Computed values

## Bi3Hf on amorphous Al2O3
r2SCAN with HSE06 band edges results
remark: a learned potential made the glass; doubtful
Φ_Bp: 4.28 eV

## NbSb/a-Al₂O₃ interface
r2SCAN results
remark: a learned potential made the glass; this method failed a lab check: effective work function on HfO₂
effective work function: 4.49 eV

## cubic Ge(110) on cubic ZnSe(110)
r2SCAN+rVV10 with HSE06 band edges results
valence-band offset (Ge minus ZnSe): 1.55 eV
conduction-band offset (Ge minus ZnSe): -0.120 eV
observed: the interface of Ge with ZnSe: valence band offset 1.47 eV (in size, average of several experiments, no intralayer), conduction band offset 0.51 eV (in size, average value, amorphous and crystalline Ge, photoemission)

## tetragonal SrGa₄(112)/orthorhombic TiSi(001) junction
r2SCAN+rVV10 results
work of separation: 1.81 J/m^2
d_min (film–substrate): 2.29 Å
contact potential difference V_CPD: -0.133 eV